First-principles data

Task: estimate the PBE result for GaP (P-6m2).
Answer: density 4.678 g/cm³, mean distance to the nearest neighbour 2.616 Å, lattice constant a 3.628 Å, lattice constant c 3.136 Å and shortest distance from Ga to another atom 2.616 Å
In the lab, GaP (F-43m) shows a density of 4.14 g/cm³.

Q: What does rev-vdW-DF2 give for TiReS2Se2 (P-6m2)?
A: The density is 6.369 g/cm³, the mean distance to the nearest neighbour is 2.479 Å, the lattice constant a is 3.353 Å, the lattice constant c is 12.22 Å and the mean distance from the Ti site to its 6 nearest neighbours is 2.542 Å.

Task: estimate the rev-vdW-DF2 result for FeInSeTe (P3m1).
Answer: density 6.152 g/cm³, mean distance to the nearest neighbour 2.579 Å, lattice constant a 4.172 Å, lattice constant c 13.51 Å and mean distance from the Fe site to its 4 nearest neighbours 2.448 Å

Q: What does PBEsol give for V5SnN6 (C2/m)?
A: The density is 6.888 g/cm³, the mean distance to the nearest neighbour is 2.015 Å, the lattice constant a is 5.264 Å, the lattice constant b is 8.723 Å, the lattice constant c is 5.031 Å and the β of the conventional cell is 107.3 °.